First-principles data

formula & space group & system & functional & remark & result \\
\hline
Cs2Ge2O3 & I213 & - & r2SCAN & - & average volume per atom 23 Å³ per atom \\
CsNbRh5As2 & P4/mmm & - & PBE & - & magnetic moment 0.0 μB/atom \\
NV defect in the −1 charge state in zinc-blende SiC with one tin atom each in the side and back positions at a strain of (+2%, +2%, +2%) & - & - & VASP (PBE) & - & D$_{ZFS}$ 1639 MHz; Fermi contact hyperfine coupling a of ¹³C at C1 87.9 MHz; ¹³C anisotropic hyperfine parameter b (C1 site) 18.1 MHz \\
chromium(III) impurity in Rb$_{2}$NaGaF$_{6}$ at a pressure of 7 gigapascals & - & - & VASP and PySCF (embedded CASSCF) & - & ⁴A_2 → ²E transition energy 2.441 eV; ⁴A_2 → ⁴T_2 absorption energy 1.911 eV; ⁴T_2 Stokes shift 0.291 eV; emitted photon energy 1.620 eV \\
LiRhO2 & Fd-3m & - & HSE06 & - & calculated E$_{g}$ (direct) 3.37 eV \\
MgHgGeS$_{4}$ & I-4 & - & r2SCAN+rVV10 & - & magnetic moment 0.0 μB/atom \\
half-Heusler NbIrGe & - & - & r2SCAN & - & calculated E$_{g}$ 0.8 eV \\
NpBi2 & Cmmm & - & r2SCAN & - & average volume per atom 31 Å³ per atom \\
ThOSe & P4/nmm & (100) surface & PET-MAD & - & non-dissociative H$_{2}$O adsorption energy for structures optimised and evaluated with a machine-learning interatomic potential -1.38 eV \\
Sr$_{4}$TiTe$_{2}$O$_{12}$ & P4/m & - & r2SCAN & - & ΔH$_{f}$ -2.5 eV per atom \\
ThRu$_{2}$Si$_{2}$ & I4/mmm & - & PBE & - & ΔH$_{f}$ -0.9 eV per atom \\
GaP containing 10^17.24 Zn atoms/cm³, grown at 650 °C and anion richness 0.5 (0 = anion-poor, 1 = anion-rich) & - & - & our DFT code (r2SCAN) & an upper limit & log₁₀ of the charge carried by compensating defects in e per cm³ 12 \\
β-lead(II) fluoride(1 1 1) slab & - & - & r2SCAN & - & ionization potential (IP) 6.7 eV \\
Be$_{4}$Al$_{5}$B$_{11}$O$_{28}$ & P1 & - & r2SCAN & - & volumetric mass density 3.08 g/cc; decomposition energy (negative if stable) 35 meV atom⁻¹; cohesive energy (E$_{coh}$) 6.60 eV per atom \\
K$_{4}$PbF$_{6}$ & R-3c & compare: mixture & PBE against the same mixture & - & PBE energy relative to the mixture of competing phases 42 meV atom⁻¹ \\
TlGaSiTe$_{4}$ & I-4 & - & r2SCAN & - & magnetic moment 0.0 μB/atom \\